r2SCAN gives the Σ5 (210)[001] symmetric tilt grain boundary in rock-salt TaC (remark: not checked against measurements) a work of separation of 3.26 J/m².
DD-RSH-CAM predicts that the point defect Cu<sub>i</sub> in C (Fd-3m) (remark: a lower state may be missing; a further charge may be stable; this method missed its lab check) has a highest stable charge of 1 e and a lowest stable charge of -2 e.
rev-vdW-DF2 predicts that the band of the scissor of NH2 bonded to two Si (one mode per cell) at the reacting site after the step N-MoCl4* + NH3 → N-MoCl3(NH2)* + HCl (earlier: MoCl5 binds at N-H and loses Cl as HCl; one surface proton had also moved) on NH<sub>2</sub>/NH-terminated β-Si<sub>3</sub>N<sub>4</sub>(0001) (6.0 NH<sub>2</sub> nm⁻², 6.0 NH nm⁻²) (1.5 nm² cell) (remark: such values missed their lab check in r2SCAN+rVV10; the product may have lower forms) has a harmonic wavenumber of 1551 cm-1.
ωB97X-D3(BJ) gives the BBr<sub>3</sub> + AlH<sub>3</sub> → BHBr<sub>2</sub> + AlH<sub>2</sub>Br ligand-exchange transition state in the gas phase (singlet path, step 2 of 2) a B-Br distance (bond that the reaction breaks) of 2.90 Å, a B-Br Mayer bond order (bond that the reaction breaks) of 0.16, a Al-H distance (bond that the reaction breaks) of 1.98 Å, a Al-H Mayer bond order (bond that the reaction breaks) of 0.18, a B-H distance (bond that the reaction forms) of 1.21 Å and a B-H Mayer bond order (bond that the reaction forms) of 0.79.
PBEsol ΔSCF on r2SCAN+rVV10 geometries predicts that an In atom (bonded to 3 C, and to O of the surface) of intact adsorbed InMe3 on α-cristobalite SiO2(101) with 2.4 OSiMe3 and 2.4 OH per nm² (coverage 0.61 per nm²) (remark: its lab check passed, but had no case like this; one of several forms of this termination; its calibration, in a metal, may not carry over) has a core-level In 3d5/2 binding energy (from the vacuum level of the adsorbate-free surface, calibrated to one measured line) of 448.65 eV.
PBEsol predicts that (Al + F)-doped rutile TiO<sub>2</sub> (8-f.u. cell, 1 Ti replaced with Al, 1 O replaced with F) (lowest arrangement found, (001) film at -2% biaxial strain, space group Cm, the ideal rutile cell's axes a ≤ b) (remark: the same calculation in r2SCAN+rVV10 missed its lab check; r2SCAN+rVV10 missed a lab check of how strain shifts anatase's soft mode; undoped rutile TiO2 comes out much too soft) has a soft-mode frequency along a of 64 cm-1, a soft-mode frequency along b of 64 cm-1, a soft-mode frequency along c of 110 cm-1, a soft-mode share of the ionic permittivity along a of 0.15, a soft-mode share of the ionic permittivity along b of 0.15 and a soft-mode share of the ionic permittivity along c of 0.63.
r2SCAN+rVV10//rev-vdW-DF2 gives the reaction SiClN(CH3)2* → SiN(CH3)2* + Cl* on Si-terminated C54-TiSi2(111) (remark: the same calculation in rev-vdW-DF2 missed its lab check) an activation barrier from the adsorbed reactant of 0.66 eV.
HSE06 predicts that N on O's site in a stack of amorphous HfO<sub>2</sub> between TiN(111) electrodes with 5.2 more O per nm² (1.3 Å from the electrode's outer plane at interface 1, at a site bonded to 1 Hf + 3 Ti, 8.6×10¹³ per cm²) (remark: one site in one model; run without spin) has a number of Bader electrons that the electrode gains from the defect of -0.32 and a Bader charge of the N atom of -1.81 e.
PBEsol (partly with r2SCAN force constants) + T-matrix and Boltzmann transport predicts that the point defect Ti<sub>In</sub> in bixbyite In<sub>2</sub>O<sub>3</sub> (Ia-3) (C2-symmetric In site, charge +1, no free-carrier scattering, 1e20 defects/cm³) (remark: the same calculation in r2SCAN missed its lab check on dopants that give free carriers; the defect's scattering is probably a little low) has a lattice thermal conductivity at 300 K (free paths limited by boundaries to 20 nm) of 3.41 W/(m K), a lattice thermal conductivity at 300 K (free paths limited by boundaries to 100 nm) of 5.69 W/(m K) and a lattice thermal conductivity at 300 K (free paths limited by boundaries to 1000 nm) of 9.58 W/(m K).
HSE06 ΔSCF on r2SCAN+rVV10 geometries gives a C atom (bonded to 3 H and N; C-N 1.48 Å; one of 5 alike) of intact adsorbed HfCp(NMe2)3 on adsorbate-free Si(100) with buckled Si-Si dimers in a p(2×2) arrangement (coverage 0.85 per nm²) (remark: its lab check passed, but had no case like this; partly dissociated, with a bond stretched by over 18%) a core-level C 1s binding energy (from the vacuum level of the adsorbate-free surface, calibrated to one measured line) of 291.16 eV.
HSE06 gives silicon dangling bond with two Si neighbors and one O neighbor, near the interface of a HfO<sub>2</sub>/SiO<sub>2</sub> bilayer on Si(001) (0.5 Å into the Si from interface 4, the lower (001) face of Si against SiO2, total charge 0, reaction: among the atoms of Si-H + HF, a step that breaks Si-H, O-H and Hf-F and forms Si-F, Hf-H and H-H) (remark: one path at one site in one model; the start differs between HSE06 and r2SCAN; not checked against measurements) a reaction energy (final less initial state) of 0.51 eV.
HSE06 (partly with r2SCAN force constants) + T-matrix and Boltzmann transport gives the point defect Y<sub>Si</sub> in 4H-SiC (4H polytype, quasi-cubic (k) Si site, charge -1, no free-carrier scattering, averaged over directions) (remark: the same calculation in r2SCAN missed its lab check on dopants that give free carriers; the defect's scattering is probably a little low; from a small supercell, whose images affect the defect strongly) a threshold defect concentration (lowering the lattice thermal conductivity at 300 K by 10%) of 1.1e+18 cm⁻³ and a threshold defect concentration (lowering the lattice thermal conductivity at 300 K by 50%) of 3.6e+19 cm⁻³.
PBE0-D3(BJ)//ωB97X-D3(BJ) gives the gas-phase dissociation Ir(acac)2 → Ir(acac) + acac (acac: acetylacetonato) (remark: not checked against measurements) a bond dissociation energy at 0 K of 5.03 eV.
HSE06 ΔSCF on r2SCAN+rVV10 geometries predicts that an F atom (bonded to W; one of 4 alike) of intact adsorbed WF6 on bare m-HfO<sub>2</sub>(-111) surface (coverage 0.76 per nm²) (remark: its lab check passed, but had no case like this; at best metastable, as a reacted form is lower) has a core-level F 1s binding energy (from the vacuum level of the adsorbate-free surface, calibrated to one measured line) of 690.42 eV.
rev-vdW-DF2 predicts that adsorbed CN on Ru(10-15) has a net Bader charge on the adsorbate of -0.95 e, a work function change on adsorption (one adsorbate per 1.35 nm²) of 0.09 eV and a highest harmonic wavenumber of the adsorbate of 1202 cm-1.
optB88-vdW//rev-vdW-DF2 gives the decomposition of surface-bound SiH<sub>2</sub>OH to surface-bound SiHOH and hydrogen adatom on Mo(111) (remark: the same calculation in rev-vdW-DF2 missed its lab check) an activation barrier from the adsorbed reactant of 0.27 eV.